Computed values

r²SCAN predicts that AgAl5 (P-3m1) has a density of states within about 0.4 eV of the Fermi level of 0.361 states/eV per atom.
r²SCAN+D3(BJ) predicts that a neutral vacancy on the tellurium sublattice (6-fold site) in Te3As4 (R-3m) (supercell of 49 atoms) has a mean outward shift of the defect site's first shell of neighbours of 0.138 Å and a largest shift of a host atom of 0.383 Å.
vdW-DF2 gives the (11-20) surface of MnPdS2 (R-3m) (9.3 Å film) a density of states within about 0.2 eV of the Fermi level of 0.592 states/eV per atom, a spin polarisation near the Fermi level of 9.72 % and a largest spin moment on one atom of 3.666 μB.
HSE06 gives S substituting for N (3-fold site) in YMoN3 (Cmcm) (16.7% S) a calculated gap between filled and empty levels of 0.000 eV.
rVV10 gives TiHfSe4 (P2/m) a density of states within about 0.4 eV of the Fermi level of 0.312 states/eV per atom.
MACE-MPA-0 (machine-learned potential) predicts that In4Bi3LaO12 (Pm) has a volume of 14.3 Å³/atom.
HSE06 gives Zn2MgS2Te(1 0 0) surface (Imm2) (8.0-Å-thick slab) a mean distance to the nearest neighbour of 2.375 Å, a distance between the film's outermost nuclei of 6.639 Å and a shortest distance between two atoms of 2.293 Å.
LDA gives a neutral vacancy on the tellurium sublattice (site 2 of 2) in Y6Si2SbTe3 (P-1) (supercell size: 36 atoms, reference: pure elements) (remark: doubtful: it includes the strain energy of another functional's geometry) a formation energy of 4.37 eV.
MS-PBEl predicts that a film with its surfaces parallel to the (11-20) planes of calcium digermanide (thickness t ≈ 10 Å) has a calculated band gap of 0.00 eV.
v2-sregTM predicts that a film with its surfaces parallel to the (110) planes of PdRhScMg (about 11 Å thick, with cadmium in place of the outermost magnesium) has a work function of 4.15 eV.
BEEF-vdW predicts that Co substituting for Fe in FeGa5 (I4/mcm) (1 in 8) (remark: doubtful: it includes the strain energy of another functional's geometry) has a substitution energy of -0.33 eV.
PBEsol gives NiMg4O5(1 0 0) surface (C2/m) (12.8-Å-thick slab) a surface energy of 3.13 J/m2.
r²SCAN gives a neutral vacancy on the platinum sublattice (next to 1 Fe, 7 Ni and 4 Pt) in Ni5Pt4Fe2 (C2/m) (supercell of 33 atoms) a density of states within about 0.4 eV of the Fermi level of 0.778 states/eV per atom, a spin polarisation near the Fermi level of -57.94 %, a net spin moment of the cell of 34.67 μB and a largest spin moment on one atom of 3.363 μB.
PBEsol+DMFT gives Co3Si (Cmcm) a largest lasting moment of a d shell in the paramagnet of 0.870 μB, a largest instantaneous moment of a d shell of 1.608 μB and a mass enhancement of the quasiparticles of 2.045.
PET-OMAD-S (machine-learned potential) gives AuMgCa2 (P4/mmm) a lowest optical phonon at the zone centre (negative if imaginary) of 86.17 cm⁻¹.
r²SCAN+D3(BJ) predicts that CdI2-type hafnium diselenide has a calculated widest gap near the Fermi level of 0.819 eV and a calculated gap between filled and empty levels of 0.819 eV. Experimentally, HfSe2 (P-3m1) has a band gap of 1.13 eV (n-type).
r²SCAN predicts that Sn2Cd6S4Te3Se (Fmm2) has a density of states within about 0.4 eV of the Fermi level of 0.130 states/eV per atom.
r²SCAN+SOC gives a neutral S-on-Se antisite (site 1 of 3) in TaW3S5Se3 (Cm) (24-atom cell) a density of states within about 0.4 eV of the Fermi level of 0.229 states/eV per atom.
PBEsol gives the (11-20) surface of KNaCu2Te2 (P-3m1) (11.0 Å film) a surface energy of 0.45 J/m2.
PBEsol+DMFT gives AlCo4Mn2Ge (R-3m) a largest lasting moment of a d shell in the paramagnet of 3.304 μB and a largest instantaneous moment of a d shell of 3.507 μB.
HSE06 predicts that NbZrN2 (P63mc) has a bulk modulus of 295 GPa.
r²SCAN predicts that Zn4Ca4As3PH4 (Cm) has a volume of 17.6 Å³/atom.
MACE-MPA-0 (machine-learned potential) predicts that Co9Fe2InN3 (P-3m1) has a shear modulus (Hill average) of 88.72 GPa, a Young's modulus (Hill average) of 232.3 GPa, a highest zone-centre vibration of the computed cell of 450.2 cm⁻¹, an energy of mixing from FeCo3N and InCo3N in the Pm-3m structure of 12.58 meV/atom, a Poisson's ratio (Hill average) of 0.309 and a longitudinal speed of sound in a polycrystal of 6.214 km/s.
r²SCAN+rVV10 gives a silver-for-silicon substitution in B20 nickel monosilicide (1 out of 16) a density of states within about 0.4 eV of the Fermi level of 0.292 states/eV per atom.